Simulation summary

LDA predicts that CrCo3Sb4 (space group P-3m1) (parallel (FM) spin order) has a magnetization M of 0.38 Bohr magnetons per atom.
PBEsol predicts that NdBiSbO4Cl (space group I4/mmm) has an average DOS within approximately ±0.4 eV of the Fermi level of 0.616 states/eV per atom, a spin polarisation near the Fermi level of 96.48 % and a maximum local spin moment of 2.781 μB.
HSE06 predicts that Mg3HgZn4Se8 (space group P3m1) ((0001) plane strained biaxially by -1%) has an a-axis length of 4.094 angstrom, a cell length c of 27.30 angstrom, a crystallographic density Dx of 4.890 g cm⁻³, a mean nearest-neighbour (NN) spacing of 2.498 angstrom, a shortest Zn–neighbor distance in the first coordination shell of 2.466 angstrom and a largest Zn–ligand distance in the first coordination shell of 2.498 angstrom.
RPA@PBEsol gives HfIrFeB2 (space group I-4m2) (remark: doubtful: it includes the strain energy of another functional's geometry) an enthalpy of formation of -0.58 eV atom⁻¹.
PBEsol predicts that GdHO2 (space group P21/m) has an average distance from the Gd site to its 7 nearest neighbors of 2.361 angstrom.
SevenNet-0 (machine-learned potential) predicts that FeAg7 (space group I4/mmm) has a V/N of 17.5 Å³ per atom.
PET-OMat-S (machine-learned potential) predicts that Zr2Ru3CoSi2Ge (space group Amm2) has an enthalpy of formation of -0.61 eV atom⁻¹.
r2SCAN predicts that Rb2CoF4 (space group I4/mmm) (+1% uniaxial strain along [110]) has an average DOS within approximately ±0.2 eV of the Fermi level of 0.624 states/eV per atom, a spin polarisation near the Fermi level of -100 %, a maximum local spin moment of 2.749 μB and a tension-positive uniaxial stress of 0.694 GPa.